According to r²SCAN, the point defect Ag(Pd) (site 1 of 4) in Zn2Pd9Pt [P4/mmm] (sublattice concentration 1/36) has a length of lattice vector a of 3.883 angstrom, a length of lattice vector c of 11.71 angstrom, a doped-site bond distance d_avg, averaged over the 12 nearest neighbours of 2.793 angstrom and a ΔV/V (per-atom volumes) of 0.312 %. At the r²SCAN level, tetragonal SFMO [I4/m] shows a length of lattice vector a of 5.558 angstrom and a length of lattice vector c of 7.932 angstrom. As measured, it has a = 5.58, c = 7.9 Å (double perovskite). At the r²SCAN level, Al5Pt4Rh [P4/m] shows a length of lattice vector a of 6.763 angstrom, a length of lattice vector c of 3.108 angstrom, a volumetric mass density of 11.89 g/cm^3, an average nearest-neighbour interatomic distance of 2.599 angstrom and a minimum nearest-neighbour distance of 2.590 angstrom. At the r²SCAN level, Pt substituting for Pd in Heusler TiPd2Sn [Fm-3m] (1 in 16) shows a length of lattice vector a of 6.424 angstrom, a doped-site bond distance d_avg, averaged over the 8 nearest neighbours of 2.743 angstrom and a ΔV/V (per-atom volumes) of 0.273 %. According to r²SCAN, Cu substituting for Pd (site 4 of 4) in YPd9In2 [P4/mmm] (1 in 18) has a length of lattice vector a of 4.020 angstrom, a length of lattice vector c of 12.10 angstrom, a doped-site bond distance d_avg, averaged over the 12 nearest neighbours of 2.837 angstrom and a ΔV/V (per-atom volumes) of -0.621 %. According to r²SCAN, In5Ag9 [P3m1] has a length of lattice vector a of 3.049 angstrom and a length of lattice vector c of 35.22 angstrom. At the r²SCAN level, rhodochrosite (manganese carbonate) shows a length of lattice vector a of 4.775 angstrom and a length of lattice vector c of 15.51 angstrom. In experiments on MnCO3 (R-3c), a = 4.74, c = 15.54 Å (rhodochrosite). At the r²SCAN level, C substituting for N (next to 4 Ga) in Ga3AlN2P2 [R3m] (12.5% C) shows a length of lattice vector a of 3.494 angstrom, a length of lattice vector c of 35.25 angstrom, a doped-site bond distance d_avg, averaged over the 4 nearest neighbours of 2.023 angstrom and a ΔV/V (per-atom volumes) of -0.267 %. According to r²SCAN, Pd substituting for Ir in LaCuIrGe2 [I-4m2] (1 in 5) has a length of lattice vector a of 4.267 angstrom, a length of lattice vector c of 10.27 angstrom, a doped-site bond distance d_avg, averaged over the 4 nearest neighbours of 2.522 angstrom and a ΔV/V (per-atom volumes) of 0.545 %. According to HSE, Cd7MgSe4Te4 [P3m1] (two widely spaced dopants) has a length of lattice vector a of 8.965 angstrom, a length of lattice vector c of 14.62 angstrom and a shortest Mg···Mg pair distance d_min of 6.184 angstrom. At the HSE level, the point defect Ir(Nb) in fergusonite lanthanum niobate [C2/c] (sublattice concentration 1/4) shows a length of lattice vector a of 7.197 angstrom, a unit-cell parameter b of 11.42 angstrom, a length of lattice vector c of 5.126 angstrom, a doped-site bond distance d_avg, averaged over the 4 nearest neighbours of 1.907 angstrom and a ΔV/V (per-atom volumes) of -1.716 %. According to r²SCAN, the point defect Pb(Ti) in NiAs-type titanium monoselenide (sublattice concentration 1/18) has a length of lattice vector a of 3.493 angstrom, a length of lattice vector c of 6.812 angstrom, a doped-site bond distance d_avg, averaged over the 6 nearest neighbours of 2.863 angstrom and a ΔV/V (per-atom volumes) of 4.907 %.